Formula  Symmetry  Method  Result
rhombohedral InBiSe3  R3m, #160  r2SCAN with spin-orbit coupling  r²SCAN single-axis weight of the spin polarisation at the bottom of the conduction band 50 %; CBM spin splitting (r2SCAN) 144 meV; r2SCAN share of the spin texture along one axis near the VBM 50 %; r²SCAN spin-splitting energy ΔE at the VBM 136 meV; linear-in-k spin-splitting parameter of the conduction band edge from r²SCAN 1.63 eV Å
double perovskite YBa2SbO6  Fm-3m, #225  HSE06  theoretical direct band gap 5.84 eV
triclinic Al2Rh2MoGe3  P-1, #2  r2SCAN  volume per atom 15 Å3/atom
monoclinic HfI2Cl2  P2/c, #13  the Bethe-Salpeter equation (on r2SCAN's bands)  total oscillator strength per unit volume of the lowest-energy bright exciton 0.23 per nm³; E(S_1) − E(T_1) 266.0 meV; E_b^BSE (lowest singlet exciton) 1.124 eV; energy offset ΔE of the lowest optically bright exciton from the lowest singlet state 141 meV